First-principles data

Formula & Symmetry & Case & Theory & Remark & Result \\
\hline
In2SbP & I-42d & - & DFT-HSE06 & - & theoretical energy band gap 0.7 eV \\
Sc2Co & I4/mcm & - & DFT-r2SCAN & - & rms group velocity of electrons at the Fermi energy 1.93 10⁵ m/s; ħω_p,a 2.65 eV; ωp (E ∥ b) 2.65 eV; intraband plasma frequency for c-axis polarisation 1.55 eV \\
Y2Ni3Ir & R-3m & (01-15) surface, no spin & DFT-PBEsol & - & WF 3.7 eV \\
wurtzite-derived Mg2PN3 & - & - & DFT-r2SCAN & - & κph,a (300 K, r2SCAN BTE) 22.46 W m-1 K-1; lattice contribution to the thermal conductivity along b at 300 K (Boltzmann transport, r2SCAN meta-GGA) 28.59 W m-1 K-1; lattice thermal conductivity along the c axis at 300 K (BTE, r2SCAN) 31.35 W m-1 K-1; thermal-conductivity-weighted median phonon mean free path at 300 K from r2SCAN BTE calculations 100.2 nm; average lattice thermal conductivity κL at 300 K without isotope scattering (Boltzmann transport equation, r2SCAN) 28.17 W m-1 K-1; four-phonon contribution to the total scattering rate of heat-carrying phonons at 300 K (BTE, r2SCAN) 6.0 % \\
GaCo4Fe3 & P4/mmm & (001)-oriented surface & DFT-r2SCAN & - & surface formation energy 2.5 J/m^2 \\
Sn2MgO5 & Cc & temperature: 300 & DFT-r2SCAN & - & lattice thermal conductivity along the c axis at 300 K (BTE, r2SCAN) 9.96 W m-1 K-1 \\
alpha-scandium & - & gap: HSE06, wavelength: 365, period: 100, width: 30, height: 150 & Meep, on r2SCAN & - & extinction ratio of the wire-grid polariser at a wavelength of 365 nm 18.5 dB; pass-axis transmittance of the wire grid at 365 nm 63 % \\
NiTaGe & Pnma & - & DFT-r2SCAN & - & total magnetic moment per atom 0.0 μ_B/atom \\
Sr5Si2N6 & C2/c & - & DFT-r2SCAN & - & average sound velocity vm 3.38 km/s; longitudinal sound velocity along the fastest direction 6.55 km/s; minimum sound velocity over all directions 2.36 km/s; polycrystalline acoustic impedance 25.4 MRayl; amorphous limit of the lattice thermal conductivity at 300 K from the Cahill model 0.90 W m-1 K-1 \\
Al2Zn2S5 & C2 & - & DFT-r2SCAN & - & D_calc 3.07 g/cm^3; energy relative to competing phases 25 meV per atom; E_coh 3.90 eV/atom \\
Sr4RuO6 & R-3c & - & DFT-r2SCAN & - & atomic volume 15 Å^3/atom \\
AlZn2CuS4 & I-42m & - & DFT-r2SCAN & - & rigidity modulus 37 GPa; modulus of elasticity 96 GPa \\
NaPdF3 & P-1 & - & DFT-r2SCAN & - & rigidity modulus 15 GPa; modulus of elasticity 41 GPa \\
spinel CdY2Te4 & - & - & DFT-HSE06 & - & theoretical smallest direct gap 0.70 eV; theoretical electronic band gap Eg with SOC included 0.38 eV \\
BiNi2BP2O10 & P21/m & - & Boltzmann equation in r2SCAN+U & without scattering by spins & ratio of κph along the most conductive direction to that along the least conductive (300 K, Boltzmann equation, r²SCAN+U) 1.54; r2SCAN+U BTE phonon thermal conductivity κph in the direction of poorest heat conduction at 300 K 2.38 W m-1 K-1; average lattice thermal conductivity at 300 K from the Boltzmann transport equation with r2SCAN+U 3.14 W m-1 K-1; κl,avg at T = 300 K and grain size d = 20 nm from r²SCAN+U 1.54 W m-1 K-1 \\
Sn2MgY2 & P4/mbm & - & G0W0 from HSE06 with spin-orbit coupling & - & signed inversion gap at the G0W0 level (negative when bands are inverted) -0.70 eV; energy margin of the topological classification (G0W0) 0.02 eV \\
L12 Ni3Ge & Pm-3m & (221)-oriented surface & DFT-r2SCAN & - & surface formation energy 2.0 J/m^2 \\
LuLiS2 & R-3m & - & DFT-HSE06 & - & theoretical energy band gap 3.0 eV \\
Ce2ZnAs4 & P-4m2 & - & r2SCAN+rVV10 & - & formation enthalpy -1.1 eV/atom \\
HfAu & Pm-3m & - & DFT-PBEsol & - & formation enthalpy -0.4 eV/atom \\
NiV2O6 (nickel metavanadate) & P-1 & (110)-oriented surface & r2SCAN+U & - & surface formation energy 0.6 J/m^2 \\
Th2SbN2 & I4/mmm & - & DFT-r2SCAN & - & formation enthalpy -1.8 eV/atom \\
cubic antiperovskite Ca3PN & - & - & AMSET without the carriers' screening of phonons (r2SCAN's bands fitted to HSE06's, with spin-orbit coupling) & - & POP share of the total hole scattering rate at 600 K (pure crystal) 99 %; AMSET p-type PF_best/PF_worst at 600 K and the optimal doping for the best axis 1.0; peak thermoelectric power factor (PF) for holes along the most favorable axis calculated with AMSET at 600 K 6.6 μW/(cm K²); p-type conductivity at p = 10¹⁹ cm⁻³ and 600 K (AMSET) 24 S/cm; μp from AMSET at 600 K and 10¹⁹ holes/cm³ 15 cm²/Vs \\
Cu2B2Te3Se & C2 & - & DFT-r2SCAN & - & theoretical smallest direct gap 1.29 eV \\